{"compound": "Si2TeS", "space_group": "Pmc21", "method": "DFT-r2SCAN", "D_calc [g/cm^3]": 3.96, "crystal binding energy relative to isolated atoms [eV/atom]": 3.57, "DOS(E_F) [per eV per atom]": 0.018}
{"compound": "Mg₂Ge₃O₈", "space_group": "#186", "method": "r²SCAN+U", "D_calc [g/cm^3]": 4.91, "formation energy ΔE_cp relative to the most competing phases [meV per atom]": 55}
{"compound": "Heusler MnNi₂Ge", "space_group": "#225", "method": "DFT-r2SCAN", "D_calc [g/cm^3]": 8.48, "formation energy ΔE_cp relative to the most competing phases [meV per atom]": 24, "crystal binding energy relative to isolated atoms [eV/atom]": 4.39, "DOS(E_F) [per eV per atom]": 0.52}
{"compound": "SrPd6Sn4", "space_group": "P-6m2", "method": "DFT-PBEsol", "D_calc [g/cm^3]": 9.46, "formation energy ΔE_cp relative to the most competing phases [meV per atom]": 7, "DOS(E_F) [per eV per atom]": 0.36}